Calculated properties

According to r²SCAN, Hf2Ir2Y (Fmmm) has a D(E) averaged from about 0.4 eV below to about 0.4 eV above EF of 0.754 states/eV per atom and a highest Gamma-point phonon wavenumber of the calculated cell of 200.4 cm^-1.
According to optB88-vdW, V2Zn3 (P-1) has a D(E) averaged from about 0.4 eV below to about 0.4 eV above EF of 0.703 states/eV per atom, a spin polarization around the Fermi energy of -4.23 % and a largest single-site spin moment (m_max) of 0.239 Bohr magnetons.
At the r2SCAN-L level, ordered Sn0.25Si1.25Ge0.5C (P3m1) shows a D(E) averaged from about 0.4 eV below to about 0.4 eV above EF of 0.132 states/eV per atom.
At the OFR2 level, WC-type SZr (P-6m2) shows a D(E) averaged from about 0.4 eV below to about 0.4 eV above EF of 0.182 states/eV per atom.
At the r2SCAN+SOC level, Ba2Cu3O6Sr (C2/m) (+0.8% biaxial strain parallel to (100)) (remark: doubtful: the average over energy may be far from the value at the Fermi level itself, and can even change the other way) shows a D(E) averaged from about 0.4 eV below to about 0.4 eV above EF of 0.205 states/eV per atom.
According to r²SCAN, BaCu2Zn (C2/m) (remark: doubtful) has a D(E) averaged from about 0.4 eV below to about 0.4 eV above EF of 0.504 states/eV per atom.
According to DFT-LDA, Ta2Ni4Al3Ga3 (I4/mmm) has a D(E) averaged from about 0.4 eV below to about 0.4 eV above EF of 0.420 states/eV per atom.
At the r2SCAN+SOC level, Ga2AlN2As (P3m1) (at 2 GPa) shows a D(E) averaged from about 0.4 eV below to about 0.4 eV above EF of 0.099 states/eV per atom.